DFT results

When Hf₂ZrTiC₂Si₂ (space group P1, triclinic) ((2+2) SL) is calculated with SevenNet-l3i5 (machine-learned potential), the volume is 15 Å³ per atom.